NiP3O9 (Pbcm)
functional: r2SCAN+U
energy above the ground-state hull: 56 meV atom⁻¹
mass density: 2.65 g cm⁻³

Ga5PdSc6 (Cmmm)
functional: r2SCAN
plasma frequency: 2.71 eV
rms electron group velocity at EF: 3.00 ×10⁵ m/s
resistivity–mean free path product (ρλ): 21.9 ×10⁻¹⁶ Ω m²
ωp,min: 2.18 eV
maximum plasma frequency: 3.12 eV
resistivity–mean free path product along the best axis: 15.8 ×10⁻¹⁶ Ω m²